r2SCAN+rVV10 predicts that orthorhombic AlBa3P3 in Pnma, #62 has an electron density of states mass of 0.48 m_e, an effective density of conduction states at 300 K of 8.3e+18 per cm³, a distance to the next conduction band of 0.28 eV, a hole mass of 1.4 m_e, a hole density of states mass of 3.5 m_e and an effective density of valence states at 300 K of 1.7e+20 per cm³. r²SCAN predicts that tetragonal Zn3MgSr2Si4 in P-4m2, #115 has a mean interband ε2 from 800 to 2500 nm of 11. r2SCAN+rVV10 predicts that orthorhombic HgCuSCl in Pbam, #55 has an electron density of states mass of 0.33 m_e, an effective density of conduction states at 300 K of 4.7e+18 per cm³, a distance to the next conduction band of 0.54 eV, a hole mass of 1.4 m_e, a hole density of states mass of 4.1 m_e and an effective density of valence states at 300 K of 2.1e+20 per cm³. r²SCAN predicts that rhombohedral MoCd3Na4O8 in R-3m, #166 has a volume of 13 Å³ per atom.